| Compound | Symmetry | Case | Method | Remark | Classical barrier for electron capture at charge state +1 (configuration-coordinate diagram) [eV] | Marcus barrier for electron capture in charge state +1 [eV] |
|---|---|---|---|---|---|---|
| monoclinic hafnium oxide | P21/c, #14 | interstitial Mo, total spin moment of 1 μB in the +1 charge state and 0 μB in the 0 charge state | DFT-HSE06 | the spin is unsure; such barriers missed their lab check, and real ones can be far lower | 0.09 | 0.07 |